| Crystal | Symmetry | System | Functional | Result |
|---|---|---|---|---|
| tetragonal V<sub>2</sub>Cu<sub>3</sub> | I4/mmm | constrained to the V<sub>2</sub>Co<sub>3</sub> lattice | r2SCAN meta-GGA | average nearest-neighbor distance ⟨d<sub>NN</sub>⟩ 2.499 Å; average Cu-site bond length (12 nearest neighbors) 2.520 Å |
| Mg2SeTe | R3m | -3.6% biaxial strain in the (0001) plane, other dimensions held | r2SCAN meta-GGA | average nearest-neighbor distance ⟨d<sub>NN</sub>⟩ 2.575 Å; shortest bond length from Te to its first coordination sphere 2.686 Å; longest center-to-vertex distance in the Te coordination polyhedron 2.734 Å |
| CdZn4S5 | R3m | +5.4% shear strain between [0001] and [11-20] | HSE06 hybrid DFT | average nearest-neighbor distance ⟨d<sub>NN</sub>⟩ 2.363 Å; shortest bond length from Zn to its first coordination sphere 2.344 Å; longest center-to-vertex distance in the Zn coordination polyhedron 2.389 Å |
| HfAl5 | Cmmm | +2% uniaxial strain along [001], other dimensions held | r2SCAN meta-GGA | average nearest-neighbor distance ⟨d<sub>NN</sub>⟩ 2.842 Å; shortest bond length from Hf to its first coordination sphere 2.847 Å; longest center-to-vertex distance in the Hf coordination polyhedron 2.946 Å |